Calculated properties

| compound | space group | case | functional | remark | result |
|---|---|---|---|---|---|
| TmLaO₃ | Pnma | vacant La site (VLa) | r2SCAN with HSE06 band edges | - | unpaired electrons (charge +3) 0.00; unpaired electrons (charge +1) 0.00; unpaired electrons (charge -1) 0.00; unpaired electrons (charge -2) 1; unpaired electrons (charge -3) 0.00 |
| AgNa₃O₂ | Ibam | F replacing O (FO) | r2SCAN with HSE06 band edges | further charges may be stable | unpaired electrons (charge +1) 0.00; unpaired electrons (charge 0) 1 |
| C₁₆H₁₅NO₃S₂ | P-1 | F replacing O (FO), site 2i at 0.31 0.59 0.28 | r2SCAN+rVV10 with HSE06 band edges | - | unpaired electrons (charge +1) 0.00; unpaired electrons (charge 0) 1; unpaired electrons (charge -1) 0.00 |
| InAsS₃ | Pnma | antisite S on the As sublattice (SAs) | r2SCAN+rVV10 with HSE06 band edges | - | unpaired electrons (charge +1) 0.00; unpaired electrons (charge 0) 1; unpaired electrons (charge -1) 0.00 |